Ti3AuIn2 in P4/mmm (+1.5% biaxial strain in the (001) plane) was studied in WC, where its DOS within ~0.2 eV of E_F equals 0.932 states/eV per atom.
Within DFT-HSE06, Ti2MoSi2 in P4/mbm (on the lattice of V2MoSi2) is found to have a DOS within ~0.2 eV of E_F of 0.273 states/eV per atom.
NScSn in P6̄m2, hexagonal (at 10 GPa) was studied in DFT (LDA), where its DOS within ~0.2 eV of E_F equals 0.222 states/eV per atom.
Within HISS, Ga₂Ni₄ScTa in P6̄m2, hexagonal is found to have a DOS within ~0.2 eV of E_F of 0.446 states/eV per atom.
ordered Al₀.₅Ga₀.₅ in R3̄m, rhombohedral (-1.5% biaxial strain in the (0001) plane, other dimensions held) was studied in DFT-PBEsol, where its DOS within ~0.2 eV of E_F equals 0.392 states/eV per atom, its average band velocity magnitude at E_F equals 14.14 10⁵ m/s, its E_strain equals 3.962 meV atom⁻¹ and its mean biaxial stress (tension positive) equals -2.648 GPa.
Cu₂Ni₂RhTi in Imm2, orthorhombic was studied in optB88-vdW, where its DOS within ~0.2 eV of E_F equals 0.807 states/eV per atom.
Ta₂TiW₅ in Pm, monoclinic was studied in HSE03, where its DOS within ~0.2 eV of E_F equals 0.786 states/eV per atom.
Within DFT-PBEsol, MnNiPdPt in Pmmm, orthorhombic (on the lattice of MnCoPtNi) (remark: doubtful) is found to have a DOS within ~0.2 eV of E_F of 0.927 states/eV per atom, an average band velocity magnitude at E_F of 3.140 10⁵ m/s and a spin polarization ratio near the Fermi energy of 18.97 %.
Ag₂Al₃FeGa₃ in P6̄2m, hexagonal was studied in DFT-PBEsol, where its DOS within ~0.2 eV of E_F equals 0.602 states/eV per atom.
Ca2Pd2GaSn3 in Cm (at 0.5 GPa) was studied in HSE12s, where its DOS within ~0.2 eV of E_F equals 0.286 states/eV per atom.
Within DFT-PBEsol, As₃GaIn₃N in R3m, rhombohedral (at 2 GPa) is found to have a DOS within ~0.2 eV of E_F of 0.137 states/eV per atom.
Co₂NiPt₂ in R3m, rhombohedral was studied in HSE12, where its DOS within ~0.2 eV of E_F equals 0.347 states/eV per atom, its spin polarization ratio near the Fermi energy equals -32.69 % and its highest spin magnetic moment among all atomic sites equals 2.393 μ_B.